* an antiparallel bilayer of PtSe2 sliding from AbC AcB to AbC BaC stacking, sites lettered from the bottom, anions in capitals: LDA (remark: not checked against measurements) 2D elastic constant C11 of one layer 75.3 N/m, 2D elastic constant C12 of one layer 20.8 N/m